Simulation summary

r2SCAN meta-GGA predicts that Th4GeAs3 (Pm-3m) has a ħω_p (r²SCAN) of 4.40 eV, an electrical resistivity of a square nanowire 8 nm wide at room temperature (r2SCAN) of 30.4 μΩ·cm, a phonon contribution to the electrical resistivity at 77 K (Ziman formula) of 3.37 μΩ·cm, a Drude mean free time of electrons at room temperature from the r2SCAN functional of 13.7 fs, a r2SCAN phonon-limited TCR at room temperature of 0.352 % per K and a resistivity anisotropy ρ$_{max}$/ρ$_{min}$ (r2SCAN) of 1.00.
r2SCAN meta-GGA predicts that a (001) slab of copper tantalum niobium telluride (Cu$_{6}$TaNbTe$_{8}$) (P$\bar{4}$m2, No. 115) (remark: may be polar) has a surface energy γ of 0.49 J m-2.
r2SCAN meta-GGA predicts that intermetallic Mg$_{2}$Ni$_{3}$Zn (R$\bar{3}$m, No. 166) has a K$_{0}$ of 122 GPa.
r2SCAN meta-GGA predicts that intermetallic TaNbW (Fmm2, No. 42) has a D$_{calc}$ of 14.75 g/cc, a ΔE vs. competing phases of 45 meV/atom, a cohesive energy E$_{c}$ of 7.45 eV per atom and a N(E$_{F}$) of 0.93 per eV per atom.